Simulation summary

| Compound | Space group | System | Functional | Surface energy γ [J/m^2] |
|---|---|---|---|---|
| CaSn4Te5 | Imm2 | (010) facet | r2SCAN+rVV10 | 0.34 |
| Fe5CoB2 | Pmn21 | (210) facet | r2SCAN meta-GGA | 2.75 |
| AlBS3 | Cc | (110) surface | r2SCAN+rVV10 | 0.38 |
| K2Hf3O6(O2) | P21/m | (100) facet | r2SCAN meta-GGA | 0.28 |